{"compound": "In-Zn-O in the amorphous phase (In:Zn at. ratio 1:5)", "system": "Zn atom (neighbours O at 1.93, 1.94 and 2.02 Å; H at 1.69 Å; nearest metal Zn at 2.70 Å; 1.69 Å from the defect) at an O vacancy holding one H (charge +1; as H on metal; the missing O was bonded to 1 In and 3 Zn; nearest metals Zn at 2.0 Å, Zn at 2.2 Å, In at 2.6 Å, Zn at 2.7 Å and Zn at 3.2 Å)", "method": "r²SCAN", "remark": "not checked against measurements; a learned potential made the glass; without the cell's charged background, about 0.2 eV higher per unit of positive charge; with the core hole its sign may differ", "initial-state Zn 1s core-level binding energy shift relative to the Zn average in the defect-free film [eV]": 0.47, "ΔEB(Zn 1s, initial state) with respect to the same site in the defect-free cell [eV]": 0.59}
{"compound": "cubic Y2O3", "space_group": "Ia-3", "system": "Hf on Y's site, on the Y site with 6 O neighbours at a mean 2.28 Å, net spin 1 μB at charge 0 and 0 μB at charge -1, in a metastable form at charge 0", "method": "r²SCAN", "remark": "such energies were too low in their lab check", "vertical optical ionization energy, electron to the conduction band, initial charge state -1 [eV]": 1.20}
{"compound": "4H-SiC(000-1), with one H on each top C atom, after adsorbing 2.0 O per nm²", "system": "reaction O(g) → O(surface), 0.98 nm² cell", "method": "rev-vdW-DF2//r²SCAN+rVV10", "remark": "r2SCAN+rVV10 missed its lab check on metals; a rebuilt layer, which a real surface needn't reach; on the hexagonally stacked one of this polytype's two terraces", "mean energy change of the reaction on going from zero to this coverage [eV]": -5.20}
{"compound": "TaN", "space_group": "P6̄m2", "system": "free-standing (0001) nanofilm (thickness 1.3 nm), thickness 9 atomic layers, two Ta-terminated surfaces, plus an ordered top-side N adlayer, areal density 6.7 at./nm², T = 300 K, I ∥ [11̄00]", "method": "PBEsol + non-self-consistent spin-orbit coupling on rescaled r²SCAN geometries", "remark": "not checked against measurements; a slightly lower magnetic state may exist; for the clean film: functionals differ widely on its moments", "ballistic conductance normalized to the clean-film value in the same crystallographic direction": 0.859}
{"compound": "In-Ga-O in the amorphous phase (In:Ga at. ratio 2:1)", "system": "O atom (of a hydroxyl; neighbours In at 2.17 Å (which has 6 O), In at 2.20 Å (6 O), In at 2.27 Å (6 O); H at 0.974 Å; 0.97 Å from the defect) at an O vacancy holding two H (charge +2; as one H on metal and a hydroxyl; the missing O was bonded to 1 In and 2 Ga; nearest metals Ga at 2.0 Å, Ga at 2.1 Å, In at 2.4 Å, In at 3.0 Å and Ga at 3.7 Å)", "method": "LAK ΔSCF on r²SCAN geometries", "remark": "a learned potential made the glass; without the cell's charged background, about 0.2 eV higher per unit of positive charge", "core-electron binding energy shift ΔCEBE of O 1s from the O mean in the defect-free film [eV]": 2.42}
{"compound": "the aqueous cleavage of the Mo-O bond of MoO2(OH)-OMoO2OH (a cluster model of MoO3) by acid hydrolysis with H3O⁺", "system": "no further explicit waters, etchant at 1 mol/L, hydrolysis", "method": "PBE0-D3(BJ)/SMD//B3LYP-D4", "remark": "this method missed its lab check; the change with temperature is unreliable; rough, as its top isn't a saddle; the metal has fewer neighbors than in many solids, so may react far more easily than its film; the metal may hold too few waters; with so few waters the barrier may be far off; ωB97M-V's barriers on metals are below measured ones; forms with a further bridge, which can be much lower, were left out", "lg(k/s⁻¹) per bond from Eyring theory at 80 °C and c(etchant) = 1 mol/L": 5.4, "lg(k/s⁻¹) per bond from Eyring theory at 160 °C and c(etchant) = 1 mol/L": 5.5}
{"compound": "thermal ALD of Ni on Ni(111) from NiCp2, then O2, then NH3", "system": "doses: 10 Pa for 2 s then 100 Pa for 10 s then 100 Pa for 10 s, with 5 s purges", "method": "a mean-field microkinetic model on optB88-vdW//rev-vdW-DF2 (worse than guessing on published processes)", "remark": "this model missed its lab check; the model has no sink for the precursor's carbon, so any that stays limits growth; saturation is unsure, as dense layers rebuild the surface; the window has gaps", "T_low of the atomic layer deposition window, scanned from 50 to 400 °C [°C]": 75}
{"compound": "clean Ti(0001)", "system": "surface Ti atom (bonded to 9 Ti, and to C and Co of the adsorbate; 0.2 Å above the adsorbate-free surface's top heavy atom) beside the adsorbed product of the step CoCp(CO)2 → Co(C5H5)(CO)* + CO*, coverage = 0.84/nm2", "method": "r²SCAN ΔSCF on r²SCAN+rVV10 geometries", "remark": "its lab check passed, but had no case like this; the product may have lower forms", "Ti 2p3/2 BE (vs. EF, one-point calibration to experiment) [eV]": 453.72, "ΔBE(Ti 2p3/2) vs. the substrate peak [eV]": 0.00, "Ti 2p3/2 initial-state shift vs. the substrate line [eV]": 0.16, "Ti 2p3/2 final-state shift vs. the substrate line [eV]": -0.16}